Calculated properties

| Compound | Space group | Theory | Result |
|---|---|---|---|
| PuAgCsS₃ | Cmcm | r2SCAN+rVV10 | magnitude of the Pu spin magnetic moment with spin-orbit coupling 3.91 μB; total spin moment M_spin with spin–orbit coupling (SOC) 3.86 μB per formula unit |
| TiSbSe₃ | Pnma | r2SCAN+rVV10 | magnitude of the Ti spin magnetic moment with spin-orbit coupling 0.77 μB; total spin moment M_spin with spin–orbit coupling (SOC) 1.00 μB per formula unit |